Computed values

a-InGaZnO4 (cooling rate 3 K/ps), O atom (bonded to 1 In, 2 Ga and 1 Zn; 2.84 Å from the defect) at an O vacancy holding two H (charge +2; as one H on metal and a hydroxyl; the missing O was bonded to 2 In, 1 Ga and 1 Zn; nearest metals Ga at 1.9 Å, Zn at 2.1 Å, In at 2.3 Å, In at 2.5 Å and Zn at 3.3 Å); HSE06 on r²SCAN geometries (remark: such values missed their lab check; a learned potential made the glass); ¹⁷O quadrupole coupling C_Q (eQV_zz/h): -2.37 MHz